Compound; Space group; Case; Theory; Remark; Result
Hf₂AlTiC₄; Pmmm; -; LDA; -; electronic DOS in a window of about ±0.2 eV centered on the Fermi energy 0.323 states/eV per atom
AuSbAsBr; R3m; -; PBE+D3(BJ); -; "electronic DOS in a window of about ±0.2 eV centered on the Fermi energy 0.629 states/eV per atom; avg. Fermi velocity v_F 5.281 10⁵ m/s"
ZrNbFe₄; F4̄3m; -; LAK; -; "electronic DOS in a window of about ±0.2 eV centered on the Fermi energy 0.785 states/eV per atom; spin polarization P close to the Fermi level 29.53 %; largest atomic spin magnetic moment 2.582 Bohr magnetons"
Ti₄NbN₅; I4/m; ε_biax = +3% in the (001) plane; r2SCAN; -; "electronic DOS in a window of about ±0.2 eV centered on the Fermi energy 0.398 states/eV per atom; energy difference ΔE with respect to the unstrained lattice 32.29 meV per atom; mean in-plane stress σ_∥ (positive = tensile) 16.49 GPa"
BaCuBi; P6₃/mmc; under 1 GPa; BLYP; -; electronic DOS in a window of about ±0.2 eV centered on the Fermi energy 0.113 states/eV per atom
Sn2S3Se; P3m1; on the lattice of W2S3Se; vdW-DF-C09; -; electronic DOS in a window of about ±0.2 eV centered on the Fermi energy 0.491 states/eV per atom
NaLiMo₂O₄; C2/m; ε_biax = -0.8% in the (100) plane; PBEsol; doubtful; electronic DOS in a window of about ±0.2 eV centered on the Fermi energy 0.110 states/eV per atom
NiB; Pnma; -; SCAN; -; electronic DOS in a window of about ±0.2 eV centered on the Fermi energy 0.364 states/eV per atom